Simulation summary

When Yb₄Sb₂O (I4/mmm) is calculated with MACE-MPA-0 (machine-learned potential), the V/N is 24.9 Å^3/atom.